DFT results

Calculations on a Ga atom (neighbours O at 1.85, 1.86 and 1.91 Å; H at 1.58 Å; nearest metal In at 2.99 Å; 1.58 Å from the defect) at an O vacancy holding two H (charge +1; as one H on metal and a hydroxyl; the missing O was bonded to 2 In and 1 Ga; nearest metals Ga at 1.9 Å, In at 2.4 Å, In at 2.5 Å, Zn at 3.2 Å and Zn at 3.7 Å) in amorphous mixed oxide of indium, gallium and zinc in the atomic proportions 5:1:6 with HSE06 on r2SCAN geometries (remark: a learned potential made the glass; this form is never the stable one in HSE06) yield an atomic s spin population ρs in the PAW sphere of 0.012 electrons, a p-orbital spin population in the atom's PAW sphere of 0.014 electrons and a d spin density integrated over the atom's PAW sphere of 0.002 electrons. Calculations on a C atom (in C2H5; bonded to 3 H and C) of reacted ZnEt2 (split into C2H5Zn (on Al) and C2H5 (on Al)) on clean Al(111) surface (adsorbed at an areal density of 0.91/nm²) with PBEsol ΔSCF on r2SCAN+rVV10 geometries (remark: its lab check passed, but had no case like this; other products may be lower) yield a C 1s core-level binding energy relative to EF (calibrated against one experimental peak) of 284.41 eV. Calculations on Si in place of one Ir atom 0.8 Å below the Si-terminated IrSi(011) surface (axes b < a < c) with BEEF-vdW on rescaled rev-vdW-DF2 geometries (remark: the same calculation in rev-vdW-DF2 missed its lab check on pure metals; metastable, as the impurity lies lower away from the site; reference state: a whole plane shifted sideways, so it may depend on the slab's size) yield an energy change on moving the impurity to this site from an equivalent site 3.5 Å below the surface of -0.39 eV. Calculations on the initial uptake of HfCl4 after the inhibitor acetylacetone (enol) (100 Pa; a layer with a one-molecule gap in each cell wherever it stays) on clean platinum (111) versus OH-terminated amorphous SiO₂ (4.1 OH/nm²) (partial pressure of the precursor: 10 Pa) with transition-state theory on r2SCAN+rVV10 (no better than guessing on published processes) (remark: this method missed its lab check on sticking probabilities; first steps on ideal surfaces, not a film's selectivity; one patch of a glass that a learned potential made; the slab has a lower form; this approach missed its lab check on selectivity; uptake on Pt(111) may be too high) yield a log10 of the uptake rate ratio of Pt(111) to SiO₂ at 150 °C of 0.0 and a log10 of the uptake rate ratio of Pt(111) to SiO₂ at 250 °C of 0.0. With PBEsol, we obtain for an O-for-C substitution next to a C-site vacancy in 4H-silicon carbide (at the lowest point of the migration energy curve) (remark: a rival form or path lies close; not checked against measurements) a lowest eigenvalue of the elastic dipole tensor in charge state +2, with the Fermi level at the VBM (positive for lattice expansion) of -25.3 eV, an intermediate principal value of the force dipole tensor (elastic dipole, positive for dilation of the crystal) in the +2 charge state, EF at the valence band top of -2.3 eV and a maximum eigenvalue of the elastic dipole tensor Pij for q = +2 and EF = E_VBM (positive = expansive) of 20.3 eV. With RPBE ΔSCF on r2SCAN+rVV10 geometries, we obtain for a surface Ni atom (bonded to 6 Al and 4 Ni, and to Cl and Ga of the adsorbate; 0.1 Å below the adsorbate-free surface's top heavy atom) beside reacted GaCl3 (split into Cl2Ga (on Al and Ni) and Cl (on Al and Ni)) on clean NiAl(110) (adsorbed at an areal density of 1.08/nm²) (remark: its lab check passed, but had no case like this; other products may be lower) a Ni 2p3/2 core-level binding energy relative to EF (calibrated against one experimental peak) of 852.54 eV and a nickel 2p3/2 core-electron binding energy shift (ΔCEBE) from the same level in the substrate of -0.34 eV. Calculations on a surface Ta atom (bonded to 5 N, and to O and C of the adsorbate; 0.6 Å below the adsorbate-free surface's top heavy atom; one of 2 alike) beside intact adsorbed Mo(CO)6 on bare cubic TaN(100), distorted (coverage 0.65 per nm²) with PBEsol ΔSCF on r2SCAN+rVV10 geometries (remark: its lab check passed, but had no case like this; the thin slab distorts; the surface is metastable, as it has a lower form; the slab is probably too thin, so it may be 0.4 eV off; its calibration, in a metal, may not carry over) yield a Ta 4f7/2 core-level binding energy relative to EF (calibrated against one experimental peak) of 23.94 eV. Calculations on an O atom (bonded to 1 Ga and 3 Zn at 1.85 to 2.13 Å) in amorphous mixed oxide of indium, gallium and zinc in the atomic proportions 1:3:6 (pristine, quenched model 4) with r²SCAN (remark: such values missed their lab check; a learned potential made the glass) yield a nuclear quadrupole coupling constant C_Q of ¹⁷O of 1.86 MHz and an electric field gradient asymmetry parameter of 0.77.